Calculated properties

| Compound | Space group | System | Method | Result |
|---|---|---|---|---|
| PtZrTiS6 | - | two-dimensional crystal, +3% biaxial strain in its plane | RPBE | IP 6.3 eV |
| trigonal Sr3MgNb2O9 | P-3m1, #164 | +1% uniaxial strain along [11-20], other dimensions held | WC | hole effective mass (harmonic mean over directions) 1.250 m0 |